{"formula": "reaction Cu(cod)* + O* → Cu* + cyclo[CH(O)CH2CH2CHCHCH2CH2CH]* on Cu(111)", "case": "cod: 1,5-cyclooctadiene", "xc": "rev-vdW-DF2", "remark": "the saddle is only one stage's, and another may be higher; the barrier may be too low, as DFT didn't follow the whole path; DFT didn't follow the whole path", "transition-state Cu–C bond length for the bond being broken [angstrom]": 2.60, "C-O bond length in the transition state (forming bond) [angstrom]": 1.43, "magnitude of the imaginary frequency at the transition state in the rigid-slab approximation [cm^-1]": 46, "q_Bader(ads) at the TS [e]": -0.40, "ΔE_ZPE‡ for the forward reaction [eV]": -0.02}
{"formula": "step Cu(CH3CH(CH2)CH3)* → Cu* + CH3CH(CH2)CH3* on the Al-terminated θ-CuAl2(001) surface", "xc": "rev-vdW-DF2", "transition-state Cu–C bond length for the bond being broken [angstrom]": 3.50, "magnitude of the imaginary frequency at the transition state in the rigid-slab approximation [cm^-1]": 16, "q_Bader(ads) at the TS [e]": -1.50, "ΔE_ZPE‡ for the forward reaction [eV]": -0.01}